First-principles data

Compound; System; Theory; Remark; Result
amorphous In-Ga-Zn oxide (In:Ga:Zn = 2:1:2); "In atom (bonded to 5 O; to 6 O without the defect; 2.25 Å from the defect) at an O vacancy holding two H (charge +2; as one H on metal and a hydroxyl; the missing O was bonded to 3 In and 1 Zn; nearest metals Zn at 1.9 Å, In at 2.1 Å, In at 2.2 Å, Ga at 3.7 Å and In at 3.8 Å)"; r2SCAN; "such values missed their lab check, which had only other elements; a learned potential made the glass"; "¹¹⁵In quadrupolar coupling constant C_Q 190 MHz; asymmetry ηQ of the quadrupole coupling tensor 0.87"
the reaction TaBr5* → TaBr4* + Br* on Si-terminated TaSi2(10-12) precovered with 11.8 Si per nm²; 1.53 nm² cell; harmonic transition-state theory on RPBE//rev-vdW-DF2; may be too fast, as any rise to the separated fragments isn't counted; "log₁₀ of the forward rate constant kf (s⁻¹) at 200 °C 13.0; log₁₀ of the forward rate constant kf (s⁻¹) at 300 °C 13.1; log₁₀ of the forward rate constant kf (s⁻¹) at 400 °C 13.0; log₁₀ of the surface reaction probability per collision from the gas phase at 300 °C -4.6"
HCOOH* → HCOO* + H* on Rh(211) at a MeCp precoverage of 1.7 nm⁻²; supercell area of 1.78 nm²; rev-vdW-DF2; "this method missed its lab check on clean surfaces' barriers; the layer has a lower arrangement that the search missed; the clean surface's cell may differ in width"; difference in gas-referenced transition-state energy between the covered and clean surfaces (covered − clean) -0.14 eV
vapor-phase ligand metathesis of In(CH₃)₂F with Al(CH₃)₃ giving In(CH₃)₃ and Al(CH₃)₂F; -; PW6B95-D3(BJ)//ωB97X-D3(BJ); not checked against measurements; molar reaction enthalpy ΔrH at T = 298 K -79.6 kJ/mol